When a Zr substitutional on Sc (Zr_Sc) (next to 3 C) in C3 O1 Sc8 in R-3m, No. 166 (substituted fraction x = 1/16) is calculated with DFT-PBEsol, the density of states within about 0.4 eV of the Fermi energy is 0.711 states/eV per atom.
We ran LC-ωPBE on B1 Ba4 O7 in P1, No. 1 (dopants close together) and found that its calculated energy of the lowest unoccupied state relative to the highest occupied state is 6.383 eV.
We ran vdW-DF-C09 on Co1 Ge1 Hf1(001) surface in Pnma, No. 62 (14.2 Å thin film) (remark: doubtful: it includes the strain energy of another functional's geometry) and found that its surface energy per unit area is 2.95 J/m^2.
When Fe1 I1 O6 Rb1 in P312, No. 149 is calculated with DFT-PBEsol, the ΔEf is -1.05 eV atom⁻¹.
When the (11-20) surface of Ag3Al in P-6m2 (5.8 Å film) is calculated with HISS (remark: doubtful: it includes the strain energy of another functional's geometry), the surface energy per unit area is 0.98 J/m^2.
We ran r²SCAN+D3(BJ) on a 2D slab of β-technetium(III) chloride (3L) and found that its E_vac − EF is 5.59 eV.
We ran HISS+SOC on silver gallium ditelluride(11-20) surface in R3m, No. 160 (4.4 Å thin film) and found that its ionization potential is 6.18 eV.
When a neutral C interstitial in Ti3MoSi4 in Pmmm (32-atom cell) is calculated with DFT-r2SCAN, the largest displacement of a host atom is 0.679 Å.
We ran r²SCAN+rVV10 on a Hg substitutional on In (Hg_In) in F3 Fe1 In1 in Pm-3m, No. 221 (substituted fraction x = 1/8) (remark: doubtful: the cells may be in different spin or electronic states, so their differences needn't come from the stated change) and found that its density of states within about 0.4 eV of the Fermi energy is 0.483 states/eV per atom.
We ran rMS-RPBEl on a neutral K vacancy in KAlS2 in C2 (32-atom cell, from the pure elements) (remark: doubtful: it includes the strain energy of another functional's geometry) and found that its defect formation enthalpy ΔHf is 3.61 eV.
We ran BEEF-vdW on Cd1 S1 Te3 Zn3 in Amm2, No. 38 and found that its compression modulus is 42 GPa.
In the lab, bulk As2SSe2 (amorphous) shows an optical gap of 1.94 eV. We ran HSE06+D3 on a sheet of As2SSe2 in R-3m (2 layers) and found that its calculated E_gap is 1.14 eV.